DFT results

vanadium rhodium carbide V2RhC [P6_3/mmc, no. 194], (11-20) slab, 4.2 Å film
functional: HSE06
computed bandgap: 0.00 eV

(110) ordered Sr0.8Ca0.2O surface [I4/m, no. 87], 16.9 Å film
functional: r2SCAN+D4
computed bandgap: 2.71 eV

MnFe2Ni3 [Amm2]
functional: HSE06
computed bandgap: 0.00 eV

ScAuSn [P63mc], (10-10) surface, 3.9 Å film
functional: HSE06
computed bandgap: 0.00 eV

RuIr2Co [I4/mmm], (100) surface, 3.7 Å film
functional: PBEsol+DMFT
computed bandgap: 0.00 eV

In2Te3 [R-3c], (10-11) surface, 9.2 Å film
functional: HSE06
computed bandgap: 0.96 eV
measured: bulk In2Te3 (α, F-43m): band gap 1.1 eV (298 K)

(11-20) intermetallic Ag3Cu2 surface [R-3m, no. 166], 11.1 Å film
functional: HSE06
computed bandgap: 0.00 eV

ordered In1.5Ga0.5ScP3 [C222, no. 21]
functional: HSE06
computed bandgap: 2.20 eV

(101) intermetallic Sc2HfRu3 surface [P4/mmm, no. 123], 12.1 Å film
functional: HSE06
computed bandgap: 0.00 eV

LuPdAl [P-62m], (10-10) surface, 18.6 Å film
functional: BEEF-vdW
computed bandgap: 0.00 eV

intermetallic NbIrCo [Cmcm, no. 63]
functional: PBEsol
computed bandgap: 0.00 eV

Sc3AsS [P2_1/m, no. 11]
functional: HSE06
computed bandgap: 0.00 eV

Sc6SiS5 [C2/m, no. 12]
functional: EV93
computed bandgap: 0.00 eV

(100) intermetallic Mg6CuZn surface [I4/mmm, no. 139], 11.0 Å film
functional: HISS
computed bandgap: 0.00 eV

MgPbAsO4F [C2/c, no. 15]
functional: LDA
computed bandgap: 3.27 eV

(10-10) intermetallic Zr3Co2PtAl3 surface [P-62m, no. 189], 12.0 Å film
functional: HSE06
computed bandgap: 0.00 eV